## Ru₄La₄Si₃Ge (I4mm, tetragonal)
r²SCAN results
density: 7.096 g/cm^3
average nearest-neighbor distance: 2.652 angstrom
a: 6.036 angstrom
unit-cell edge length c: 14.35 angstrom
mean separation ⟨d⟩ between germanium and its 4 closest neighbors: 2.513 angstrom
mean separation ⟨d⟩ between silicon and its 4 closest neighbors: 2.424 angstrom